Computed values

- gas-phase dissociation MoO2(OMe)2⁻ → MoO(OMe)2⁻ + O: ωB97M-V//ωB97X-D3(BJ) (remark: not checked against measurements) dissociation energy (T = 0 K) 6.72 eV
- gas-phase fragmentation reaction [SnH(NH₂)₂]⁺ → [NH₂]⁺ + SnH(NH₂): ωB97M-V//ωB97X-D3(BJ) (remark: not checked against measurements) dissociation energy (T = 0 K) 6.07 eV
- gas-phase dissociation Si2H4⁺ → SiH2⁺ + SiH2, parent molecule: disilene: ωB97M-V//ωB97X-D3(BJ) (remark: not checked against measurements) dissociation energy (T = 0 K) 3.55 eV
- breakup of the free negative ion Mo(PF₃)⁻ into separated Mo and PF₃⁻ fragments: ωB97M-V//ωB97X-D3(BJ) (remark: not checked against measurements; a ground state's spin is unsure; spin-contaminated) dissociation energy (T = 0 K) 1.43 eV